First-principles data

Si8C2SnGe5 (Fmm2, No. 42), +2.25% shear strain between [100] and [010]
functional: r²SCAN
N(E) within ~0.4 eV of E_F: 0.098 states/eV per atom
E_strained − E_unstrained: 1.472 meV atom⁻¹
τ: 1.125 GPa

AgPS (Pnma, No. 62), at 1.5 GPa
functional: PBEsol
N(E) within ~0.4 eV of E_F: 0.067 states/eV per atom

Pt5Si3 (Pbam)
functional: BEEF-vdW
N(E) within ~0.4 eV of E_F: 0.325 states/eV per atom

Mo3NbSe8 (P-6m2, No. 187)
functional: r2SCAN+rVV10
N(E) within ~0.4 eV of E_F: 0.220 states/eV per atom

Ga5Al3N4As4 (R3m, No. 160)
functional: WC
N(E) within ~0.4 eV of E_F: 0.076 states/eV per atom

In2Au4BiSb (Amm2), -0.8% uniaxial strain along [010]
functional: PBEsol
N(E) within ~0.4 eV of E_F: 0.376 states/eV per atom
σ_uniaxial (tensile > 0): -0.306 GPa

Zr4HfAlN6 (C2/m, No. 12), +0.5% biaxial strain in the (001) plane
functional: HISS
N(E) within ~0.4 eV of E_F: 0.194 states/eV per atom

Mn5CoIn6 (Immm, No. 71)
functional: HSE06
N(E) within ~0.4 eV of E_F: 0.366 states/eV per atom
spin polarization around the Fermi energy: -17.42 %
maximum spin magnetic moment on a single atom: 4.275 μB

Pd2As (Cmc21, No. 36), -3.6% biaxial strain in the (001) plane, other dimensions held
functional: PBEsol
N(E) within ~0.4 eV of E_F: 0.311 states/eV per atom
E_strained − E_unstrained: 48.18 meV atom⁻¹
direction-averaged in-plane stress σ_ip (positive for tension): -15.70 GPa

Ta5WCo6 (Immm, No. 71)
functional: r2SCAN+rVV10
remark: doubtful: a missing or small moment may come from starting with too little spin, or none
N(E) within ~0.4 eV of E_F: 0.898 states/eV per atom

C4N5S3 (P-1, No. 2), +1% biaxial strain in the (100) plane
functional: r²SCAN
N(E) within ~0.4 eV of E_F: 0.180 states/eV per atom

Mn3PO7 (R3m, No. 160)
functional: optB88-vdW
N(E) within ~0.4 eV of E_F: 0.352 states/eV per atom
spin polarization around the Fermi energy: 87.37 %
maximum spin magnetic moment on a single atom: 3.655 μB

WCr2PtP (P4/mmm, No. 123)
functional: LDA
N(E) within ~0.4 eV of E_F: 1.316 states/eV per atom
maximum spin magnetic moment on a single atom: 1.828 μB

WSnS4 (Pmmn, No. 59)
functional: r2SCAN-L
N(E) within ~0.4 eV of E_F: 0.329 states/eV per atom

MnAl2Ga (P63/mmc, No. 194), spins up-up-down-down
functional: WC
N(E) within ~0.4 eV of E_F: 0.733 states/eV per atom
maximum spin magnetic moment on a single atom: 1.276 μB

CuNbMo14 (Cmmm), at 2 GPa
functional: r²SCAN
N(E) within ~0.4 eV of E_F: 0.623 states/eV per atom

SnTe2 (Pa-3, No. 205), +1.5% biaxial strain in the (111) plane
functional: r²SCAN
remark: doubtful
N(E) within ~0.4 eV of E_F: 0.499 states/eV per atom

TaNbNi2Si2 (Pmn21), at 16 GPa
functional: HISS
N(E) within ~0.4 eV of E_F: 0.342 states/eV per atom

Pd6AuCu2Sn3 (Pmmm, No. 47), -1.5% biaxial strain in the (010) plane
functional: HSEsol+SOC
N(E) within ~0.4 eV of E_F: 0.365 states/eV per atom

MnFe9CoPt (I4/mmm, No. 139), I4/mmm order with 100% unlike pairs
functional: r²SCAN
N(E) within ~0.4 eV of E_F: 0.594 states/eV per atom
spin polarization around the Fermi energy: -53.46 %
maximum spin magnetic moment on a single atom: 3.266 μB
energy relative to the P4mm ordering: 3.546 meV atom⁻¹

VAl2Fe (Cmme, No. 67)
functional: PBEsol
N(E) within ~0.4 eV of E_F: 0.943 states/eV per atom
energy relative to the I4/mmm ordering: -25.70 meV atom⁻¹

WVO4 (I41md), -1.5% uniaxial strain along [100]
functional: r²SCAN
N(E) within ~0.4 eV of E_F: 0.352 states/eV per atom
E_strained − E_unstrained: 3.210 meV atom⁻¹
σ_uniaxial (tensile > 0): -6.368 GPa

Sc2HfZr2Co2 (P1, No. 1)
functional: PBEsol
N(E) within ~0.4 eV of E_F: 1.130 states/eV per atom

Ni9InSn2 (P4/mmm, No. 123)
functional: LDA
N(E) within ~0.4 eV of E_F: 1.087 states/eV per atom
maximum spin magnetic moment on a single atom: 0.001 μB

Ti6TaAl5 (Cmmm)
functional: HSE06
N(E) within ~0.4 eV of E_F: 0.521 states/eV per atom

ZrSnPt3Se10 (P3m1, No. 156)
functional: MS-PBEl
N(E) within ~0.4 eV of E_F: 0.136 states/eV per atom

Co6HfTaTiSi6 (Fmm2)
functional: MS0
N(E) within ~0.4 eV of E_F: 0.420 states/eV per atom

VNb2WSe8 (Pmm2)
functional: r2SCAN+rVV10
N(E) within ~0.4 eV of E_F: 0.310 states/eV per atom
maximum spin magnetic moment on a single atom: 1.403 μB

InLiS (R-3m)
functional: PBEsol
remark: doubtful: the average over energy may be far from the value at the Fermi level itself, and can even change the other way
N(E) within ~0.4 eV of E_F: 0.164 states/eV per atom

Li7Mn5O12 (P2/m, No. 10), -1% biaxial strain in the (100) plane
functional: PBEsol
N(E) within ~0.4 eV of E_F: 0.271 states/eV per atom
spin polarization around the Fermi energy: -97.04 %
maximum spin magnetic moment on a single atom: 2.166 μB
E_strained − E_unstrained: 1.676 meV atom⁻¹
direction-averaged in-plane stress σ_ip (positive for tension): -3.194 GPa

Sc8BiSbTe6 (Fmm2, No. 42), +2% uniaxial strain along [010]
functional: r2SCAN+SOC
N(E) within ~0.4 eV of E_F: 0.639 states/eV per atom

Ge2Si3C2 (R3m, No. 160), at 1.5 GPa
functional: GFN1-xTB (tight binding)
N(E) within ~0.4 eV of E_F: 0.137 states/eV per atom